Simulation summary

With r2SCAN, we obtain for MnPt₉Zn₂ in P4/mmm, tetragonal a resistivity times mean free path along worst axis of 10.9 ×10⁻¹⁶ Ω m² and a spin polarisation of current of -5 %.
With r2SCAN, we obtain for Sr₂AgAu₄Al₃ in P-4m2, tetragonal an energy of formation of -0.61 eV/atom.